Calculated properties

When a neutral Ti vacancy in HfTi3N4 in Pm-3m (32-atom cell) is calculated with DFT (r2SCAN), the N(E) within ~0.4 eV of EF is 0.402 states/eV per atom.
We ran DFT-PBE on In substituting for Si in Co2Si in Pnma (1 in 8) and found that its N(E) within ~0.4 eV of EF is 1.036 states/eV per atom, its electron spin polarization in an energy window around EF is -18.27 %, its net magnetic moment of the simulation cell (spin only) is 6.954 μB and its maximum spin magnetic moment on a single atom is 0.706 μB.
We ran DFT-PBEsol on neutral antisite In on the Ni sublattice in Ni2In3 in P-3m1, no. 164 (30-atom cell) and found that its N(E) within ~0.4 eV of EF is 0.272 states/eV per atom.
We ran DFT-PBE on a neutral N interstitial in fcc Ir in Fm-3m (27-atom cell) and found that its N(E) within ~0.4 eV of EF is 0.936 states/eV per atom.